aluminium nitride (AlN), Si–Zr defect pair (SiAl–ZrAl), charge +1, spin 1/2, about C1 symmetry, nucleus: Zr with 5 N at 2.03 to 2.73 Å, part of the defect and with the most spin by hybrid DFT (HSE06) (remark: hardly checked against measurements for such a metal; the orbital term is left out, and may be large; the isotropic part lacks core polarization) => ⁹¹Zr anisotropic hyperfine coupling constant b (A∥ = a + 2b) 18.0 MHz
hafnium zirconate (HfZrO4) in Pc, no. 7, Al–N defect pair (AlZr–NO), polar orthorhombic phase, Hf and Zr in alternate (001) planes, charge +3, spin 1/2, on the O site with 1 Hf and 2 Zr at a mean 2.11 Å, about C1 symmetry, nucleus: Zr with 7 O at 2.09 to 2.30 Å, 3.01 Å from the atom with the most spin by r²SCAN on HSE06 geometries (remark: the isotropic part lacks core polarization; in a test radical the isotropic part was over 25% off the all-electron value) => ⁹¹Zr anisotropic hyperfine coupling constant b (A∥ = a + 2b) -1.13 MHz